DFT results

HSE06 on r2SCAN geometries gives an In atom (bonded to 5 O and 1 H; to 5 O without the defect; 1.99 Å from the defect) at an O vacancy holding one H (charge +1; as H on metal; the missing O was bonded to 2 In and 1 Ga; nearest metals Ga at 1.8 Å, In at 2.0 Å, In at 2.4 Å, Zn at 3.2 Å and Zn at 3.3 Å) in amorphous InGaZnO4 (cooled at 3 K/ps) (remark: such values missed their lab check, which had only other elements; a learned potential made the glass) a quadrupole coupling C_Q of ¹¹⁵In of 280 MHz.